Computed values

When the etch step (*Si)2(*SiBr)SiBr + H2O(g) → (*Si)2SiBr(OH) + *SiHBr (H2O breaking the Si-Si dimer bond) on Br/Si(100)-(2×1) with Br-Si-Si-Br dimers (cell area 1.18 nm²) is calculated with transition-state theory on HSE06-D3(BJ)//r2SCAN+rVV10 with a ωB97M-V cluster correction (remark: r2SCAN+rVV10 missed its lab check on barriers), the log10(r/s⁻¹) for barrier crossing per vacant site from the gas at 1 Torr and 25 °C is -24.7, the log10(r/s⁻¹) for barrier crossing per vacant site from the gas at 1 Torr and 250 °C is -13.2, the log10(r/s⁻¹) for barrier crossing per vacant site from the gas at 1 Torr and 600 °C is -7.0, the decadic logarithm of the barrier-crossing rate constant in s⁻¹ from the adsorbed state at 25 °C is -19.2 and the decadic logarithm of the barrier-crossing rate constant in s⁻¹ from the adsorbed state at 250 °C is -7.1.
When the etch step (*O)3Si(CH3) + HCl(g) → (*O)2SiCl(CH3) + *OH (HCl breaking the Si-O back bond) on amorphous SiO2 with 4.1 Si-CH3 per nm² (at the Si that starts bonded to O at 1.61, O at 1.64, O at 1.66 and C at 1.84 Å, whose 1.66 Å bond breaks, 1.45 nm² cell) is calculated with transition-state theory on rev-vdW-DF2//r2SCAN+rVV10 (remark: r2SCAN+rVV10 missed its lab check on barriers; may include the release of crowding strain; one patch of a glass that a learned potential made; one site of one small amorphous model), the log10(r/s⁻¹) for barrier crossing per vacant site from the gas at 1 Torr and 25 °C is -15.4, the log10(r/s⁻¹) for barrier crossing per vacant site from the gas at 1 Torr and 250 °C is -7.9, the log10(r/s⁻¹) for barrier crossing per vacant site from the gas at 1 Torr and 600 °C is -3.7, the decadic logarithm of the barrier-crossing rate constant in s⁻¹ from the adsorbed state at 25 °C is -11.7, the decadic logarithm of the barrier-crossing rate constant in s⁻¹ from the adsorbed state at 250 °C is -1.8 and the decadic logarithm of the barrier-crossing rate constant in s⁻¹ from the adsorbed state at 600 °C is 3.4.